Simulation summary

Within DFT-r2SCAN, Mn2VTi (P4/mmm) is found to have a ΔE_f of -0.16 eV per atom.
Within r²SCAN+rVV10, manganese tetrathiomolybdate (Cmm2) is found to have a ΔE_f of -0.71 eV per atom.
Within r²SCAN+rVV10, CN5S5O3F (P-1) is found to have a ΔE_f of -0.20 eV per atom.
Ag5SiTe6 (C2/m) was studied in r²SCAN+rVV10, where its ΔE_f equals -0.02 eV per atom.